Calculated properties

Compound & Case & Theory & Remark & Reaction energy ΔE for taking up the ligand [eV] \\
\hline
(0001) surface of fluorinated α-Al$_2$O$_3$, 10.2 F atoms/nm² & reaction Al(PMe3)* + PMe3(g) → Al(PMe3)2* at a top Al atom (originally bonded to 3 F and 3 O), surface: rebuilt, cell area: 1.37 nm² & r2SCAN+rVV10 & not checked against measurements; a state may be metastable; the starting site has a lower form; the surface has many rebuilt forms, and lower ones may exist & -0.14 \\
α-AlF3(11-20) & reaction Al(CH3)2* + F* + CH4(g) → Al(CH3)3* + HF(g) at a top Al atom (originally bonded to 5 F), 1.39 nm² cell & ωB97M-V//r2SCAN+rVV10 & not checked against measurements; a state may be metastable; includes a rearrangement of the surface & 2.59 \\
fluorinated monoclinic HfO2(-111), with 18.3 F per nm² & reaction Hf* + F* + Sn(acac)2(g) → Hf(acac)* + SnF(acac)(g) at a top Hf atom (originally bonded to already come out onto the surface, 6.3 Å from its site, and has 6 F), in a rebuilt form of the surface, 1.31 nm² cell & r2SCAN+rVV10 & not checked against measurements; the surface has many rebuilt forms, and lower ones may exist; the surface is metastable, as it has a lower form & -1.29 \\